{"formula": "bilayer of GaSe-type GaInS2 (S-Ga-In-S from the bottom) on PtSe2 in AbC AbbA stacking", "case": "site letters run upward, cations lowercase and anions uppercase, layers constrained to equal in-plane lattice constants", "xc": "rev-vdW-DF2", "remark": "not checked against measurements; sensitive to the choice of valence shells", "interlayer spacing d (between the facing atomic planes) [Å]": 2.899}